Computed values

| crystal | space group | case | functional | remark | result |
|---|---|---|---|---|---|
| 3C-SiC | F-43m | Cu on Si's site, 3C polytype, charge -1, spin 1, about C3v symmetry, nucleus: C with 3 Si at 1.82 Å and 1 Cu at 1.99 Å, 1.99 Å from the atom with the most spin | r²SCAN on HSE06 geometries | - | site spin magnetisation (Voronoi-cell integration) 0.040 electrons |
| diamond-cubic Ge | Fd-3m | substitutional molybdenum atom, at the measured lattice, charge 0, spin 1, about Td symmetry, nucleus: Ge with 4 Ge at 2.45 Å, 4.03 Å from the atom with the most spin, mean of 12 alike | DD-PBE0 on HSE06 geometries | - | site spin magnetisation (Voronoi-cell integration) 0.013 electrons |
| ordered Hf0.5Zr0.5O2 | Pc | complex of tantalum substituting for hafnium and hydrogen at an interstitial site, polar orthorhombic phase, Hf and Zr in alternate (001) planes, charge -1, spin 1/2, about C1 symmetry, nucleus: Ta with 1 H at 1.82 Å and 7 O at 2.01 to 2.75 Å, part of the defect and with the most spin | PBEsol on HSE06 geometries | - | site spin magnetisation (Voronoi-cell integration) 0.551 electrons |
| C-type O3Y2 | - | bismuth substituting for yttrium, charge -1, spin 1/2, on the Y site with 6 O at a mean 2.28 Å, about C3 symmetry, nucleus: Bi with 6 O at 2.37 to 2.61 Å, part of the defect and with the most spin | r²SCAN on HSE06 geometries | this charge is never the stable one | site spin magnetisation (Voronoi-cell integration) 0.452 electrons |
| monoclinic O2Zr | P2_1/c | complex of nitrogen substituting for oxygen and niobium substituting for zirconium, charge +1, spin 1/2, on the O site with 3 Zr at a mean 2.09 Å, about C1 symmetry, nucleus: Nb with 6 O at 1.91 to 2.23 Å and 1 N at 2.02 Å, part of the defect, 2.02 Å from the atom with the most spin | DFT-HSE06 | this charge is never the stable one | site spin magnetisation (Voronoi-cell integration) -0.023 electrons; s-orbital spin population in the atom's PAW sphere -0.002 electrons; p-projected spin magnetization within the atom's PAW sphere -0.001 electrons; integrated d spin density inside the atomic PAW sphere -0.028 electrons |
| HfO2 | Pca2_1 | complex of silicon substituting for hafnium and silicon substituting for hafnium, charge +1, spin 1/2, about C1 symmetry, nucleus: Si with 5 O at 1.69 to 1.81 Å, part of the defect, 1.81 Å from the atom with the most spin | r²SCAN on HSE06 geometries | a lower, rearranged state exists; the electron may be partly the host's own | site spin magnetisation (Voronoi-cell integration) -0.014 electrons |
| rutile O2Sn | - | zinc substituting for tin, charge +2, spin 2, about C2v symmetry, nucleus: Sn with 6 O at 2.06 to 2.10 Å, 4.24 Å from the atom with the most spin, mean of 4 alike | r²SCAN on HSE06 geometries | a lower, rearranged state exists | site spin magnetisation (Voronoi-cell integration) -0.001 electrons |
| hexagonal La2O3 | P-3m1 | copper substituting for lanthanum, charge -1, spin 1/2, about Cs symmetry, nucleus: Cu with 4 O at 1.93 to 2.12 Å and 2 La at 3.20 Å, part of the defect and with the most spin | PBEsol on HSE06 geometries | - | site spin magnetisation (Voronoi-cell integration) 0.521 electrons |
| diamond (C) | - | complex of a substitutional boron atom and the carbon self-interstitial, charge 0, spin 1/2, about Cs symmetry, nucleus: C with 3 C at 1.53 to 1.55 Å and 1 B at 1.57 Å, 2.29 Å from the atom with the most spin, mean of 2 alike | r²SCAN on HSE06 geometries | - | site spin magnetisation (Voronoi-cell integration) 0.033 electrons |
| diamond cubic Si | Fd-3m | Zn on Si's site next to interstitial Cr, charge 0, spin 2, about Cs symmetry, nucleus: Si with 3 Si at 2.34 to 2.36 Å, 1 Zn at 2.53 Å and 1 Cr at 2.61 Å, 2.61 Å from the atom with the most spin, mean of 2 alike | r²SCAN on HSE06 geometries | - | site spin magnetisation (Voronoi-cell integration) -0.027 electrons |
| beta-N4Si3 | P6_3/m | silver substituting for silicon, charge -2, spin 1/2, about Cs symmetry, nucleus: Si with 4 N at 1.66 to 1.75 Å, 3.13 Å from the atom with the most spin | DD-PBE0 on HSE06 geometries | - | site spin magnetisation (Voronoi-cell integration) 0.003 electrons |
| zinc-blende Si0.5Ge0.5 | F-43m | nickel substituting for silicon, an ordered alloy, charge -2, spin 1, about C3v symmetry, nucleus: Ni with 4 Ge at 2.33 Å, part of the defect and with the most spin | PBEsol on HSE06 geometries | not a gapped ground state in this method | site spin magnetisation (Voronoi-cell integration) 0.874 electrons |
| tetragonal SrTiO3 | I4/mcm | W on Ti's site, charge +1, spin 1/2, about C1 symmetry, nucleus: Ti with 6 O at 1.89 to 2.00 Å, 3.92 Å from the atom with the most spin | r²SCAN on HSE06 geometries | some of the distortion may be the host's own | site spin magnetisation (Voronoi-cell integration) 0.086 electrons |
| zinc-blende GaP | F-43m | complex of sulfur substituting for phosphorus and sulfur substituting for phosphorus, charge +1, spin 1/2, about C2v symmetry, nucleus: P with 4 Ga at 2.35 to 2.36 Å, 9.7 Å from the atom with the most spin, mean of 4 alike | DFT-HSE06 | this charge is never the stable one | site spin magnetisation (Voronoi-cell integration) 0.001 electrons |
| wurtzite GaN | P6_3mc | complex of manganese substituting for gallium and silicon substituting for gallium, charge 0, spin 5/2, about Cs symmetry, nucleus: Mn with 4 N at 2.07 to 2.13 Å, part of the defect and with the most spin | DD-PBE0 on HSE06 geometries | - | site spin magnetisation (Voronoi-cell integration) 4.534 electrons |
| α-Al2O3 | - | complex of fluorine substituting for oxygen and zinc substituting for aluminum, charge -1, spin 1/2, about C1 symmetry, nucleus: F with 2 Al at 1.75 to 2.10 Å and 1 Zn at 2.06 Å, part of the defect, 2.06 Å from the atom with the most spin | DFT-HSE06 | this charge is never the stable one | site spin magnetisation (Voronoi-cell integration) 0.153 electrons; s-orbital spin population in the atom's PAW sphere 0.018 electrons; p-projected spin magnetization within the atom's PAW sphere 0.057 electrons |
| zinc-blende InP | F-43m | interstitial H, charge 0, spin 1/2, about C3v symmetry, nucleus: P with 4 In at 2.55 to 2.56 Å, 6.49 Å from the atom with the most spin, mean of 3 alike | DD-PBE0 on HSE06 geometries | this charge is never the stable one | site spin magnetisation (Voronoi-cell integration) 0.017 electrons |
| zircon-type HfO4Si | - | cobalt substituting for hafnium, charge -1, spin 2, about C2v symmetry, nucleus: Si with 4 O at 1.63 to 1.64 Å, 3.61 Å from the atom with the most spin, mean of 2 alike | r²SCAN on HSE06 geometries | - | site spin magnetisation (Voronoi-cell integration) 0.007 electrons |
| O4SiZr | I4_1/amd | complex of phosphorus substituting for silicon and a vacancy on the silicon sublattice, charge 0, spin 1/2, about Cs symmetry, nucleus: Si with 4 O at 1.62 to 1.64 Å, 3.38 Å from the atom with the most spin | PBEsol on HSE06 geometries | - | site spin magnetisation (Voronoi-cell integration) 0.000 electrons |
| cubic AsGa | - | complex of oxygen substituting for arsenic and hydrogen at an interstitial site, charge +1, spin 1/2, about Cs symmetry, nucleus: Ga with 1 H at 2.26 Å and 3 As at 2.43 to 2.45 Å, with the most spin | DFT-HSE06 | this charge is never the stable one | site spin magnetisation (Voronoi-cell integration) 0.304 electrons; s-orbital spin population in the atom's PAW sphere 0.063 electrons; p-projected spin magnetization within the atom's PAW sphere 0.235 electrons; integrated d spin density inside the atomic PAW sphere 0.005 electrons |